Calculated properties

Compound & Symmetry & Case & Functional & Remark & Result \\
\hline
(10$\bar{1}$0) Ga$_6$ScY$_2$ surface & P6/mmm & 6.3 Å film & HSE & - & electronic density of states near the Fermi level (within about 0.2 eV) 0.550 states/eV per atom \\
(001) AlY$_2$ surface & Pnma & 14.1 Å film & GGA-PBEsol & - & electronic density of states near the Fermi level (within about 0.2 eV) 1.071 states/eV per atom \\
(101) La$_2$BaO$_2$ surface & I4/mmm & 4.1 Å film & WC & - & electronic density of states near the Fermi level (within about 0.2 eV) 0.641 states/eV per atom \\
PbCdSnTe3 & Imm2 & - & LDA & - & electronic density of states near the Fermi level (within about 0.2 eV) 0.185 states/eV per atom \\
Co$_2$Fe$_3$ & I4/mmm & - & LDA & - & electronic density of states near the Fermi level (within about 0.2 eV) 0.870 states/eV per atom; spin polarization around the Fermi energy -56.79 %; largest local spin magnetic moment μ$_{spin}$ 2.631 Bohr magnetons \\
(001) In$_6$Pt$_4$Ba surface & I$\bar{4}$2m & 5.0 Å film & HSE12 & - & electronic density of states near the Fermi level (within about 0.2 eV) 0.339 states/eV per atom \\
(100) AlLuSi surface & Cmcm & 7.9 Å film & N12 & doubtful & electronic density of states near the Fermi level (within about 0.2 eV) 0.467 states/eV per atom \\
Ga$_2$NiBa & R$\bar{3}$m & - & BEEF-vdW & - & electronic density of states near the Fermi level (within about 0.2 eV) 0.766 states/eV per atom; avg. Fermi velocity v$_F$ 4.287 10⁵ m/s \\
(110) NbTi$_2$CN$_2$ surface & I4mm & 4.3 Å film & HSE & - & electronic density of states near the Fermi level (within about 0.2 eV) 0.259 states/eV per atom \\
Sn$_2$Co & I4/mcm & - & r2SCAN+rVV10 & - & electronic density of states near the Fermi level (within about 0.2 eV) 0.441 states/eV per atom \\
ScAg2Zn & Cmcm & (110) surface, 10.2 Å film & SG4 & - & electronic density of states near the Fermi level (within about 0.2 eV) 0.490 states/eV per atom \\
(11$\bar{2}$0) MoNbHf$_2$C$_4$ surface & R3m & 4.8 Å film & r2SCAN+D3(BJ)+SOC & - & electronic density of states near the Fermi level (within about 0.2 eV) 0.399 states/eV per atom \\